DFT results

Mg2Ba2Li2O5 (#164); MACE-MPA-0 (machine-learned potential) (remark: without LO-TO splitting); highest zone-center phonon frequency 539 cm⁻¹
PdCo2 (#164), -2% biaxial strain in the (0001) plane; MEAM (force field) (remark: without LO-TO splitting); highest zone-center phonon frequency 297 cm⁻¹
Zn2CaSb2 (#164); PET-MAD-S 1.6 (machine-learned potential) (remark: without LO-TO splitting); highest zone-center phonon frequency 182 cm⁻¹
CrTa (Cmmm), on the lattice of GaTa; PBE (remark: without LO-TO splitting); highest zone-center phonon frequency 189 cm⁻¹
TaSe2, 2D slab; vdW-DF2 (remark: without LO-TO splitting); highest zone-center phonon frequency 230 cm⁻¹
PtNi3 (Pm-3m), on the lattice of MnNi3; PBEsol (remark: without LO-TO splitting); highest zone-center phonon frequency 318 cm⁻¹
Na2AlBC2 (P-6m2), at 4 GPa; PBEsol (remark: without LO-TO splitting); highest zone-center phonon frequency 997 cm⁻¹
ZnPbTe2 (#115); PBEsol+U (remark: without LO-TO splitting); highest zone-center phonon frequency 158 cm⁻¹
In2O (Pn-3m); PBE (remark: without LO-TO splitting); highest zone-center phonon frequency 259 cm⁻¹
GaInN2 (#156), +1% biaxial strain in the (10-10) plane; PET-OMat-S (machine-learned potential) (remark: without LO-TO splitting); highest zone-center phonon frequency 608 cm⁻¹
MgTaO3 (Pm-3m); PBE (remark: without LO-TO splitting); highest zone-center phonon frequency 616 cm⁻¹
YInCs2Br6 (#225), on the lattice of Cs2NaYBr6; r²SCAN+SOC (remark: without LO-TO splitting); highest zone-center phonon frequency 215 cm⁻¹